First-principles data

Sn3Pb5O8 in I4mm
functional: TASK
CBM effective mass: 0.37 m₀

CuBS2 in P21, +0.75% uniaxial strain along [001]
functional: HSE06 hybrid DFT
remark: doubtful
CBM effective mass: 1.00 m₀

GaY₆ScN₈ in P3m1, no. 156
functional: DFT (PBEsol)
CBM effective mass: 0.47 m₀

La2SiBr2 in P-3m1
functional: HSE06+D3(BJ)
CBM effective mass: 0.28 m₀

Bi₂Ba₄S in I4/mmm, no. 139, pressure: 4.5 GPa
functional: r2SCAN+D4
CBM effective mass: 0.37 m₀

carbon diselenide in P4₂/mnm, no. 136, pressure: 1 GPa
functional: GLLB-SC
remark: doubtful
CBM effective mass: 1.25 m₀

C6H4BCl3N2Se in C2/m, at 3 GPa
functional: r2SCAN+D3(BJ)
CBM effective mass: 2.44 m₀

AuLaSe₂ in Pnnm, no. 58
functional: DFT (PBEsol)
CBM effective mass: 0.33 m₀

C₁₄H₁₀N₄O₄ in P1̄, no. 2, pressure: 0.5 GPa
functional: r2SCAN+rVV10
CBM effective mass: 3.22 m₀

beta-germanium nitride, +3.6% [11̄00]/[112̄0] shear strain
functional: PBEsol+D3(BJ)
CBM effective mass: 0.27 m₀

InAlHgSe₂Te₂ in C2, no. 5
functional: DFT (PBEsol)
CBM effective mass: 0.11 m₀

MnRb₂CsO₄ in I4̄2m, no. 121
functional: r2SCAN meta-GGA
CBM effective mass: 2.34 m₀